Simulation summary

r²SCAN+rVV10 predicts that Bi1 Cs2 Li1 (space group Cmcm) has an atomic volume of 44.5 Å3/atom.
GGA-PBE predicts that Ca4 Gd1 Mg4 (space group I4/mmm) has an atomic volume of 31.7 Å3/atom.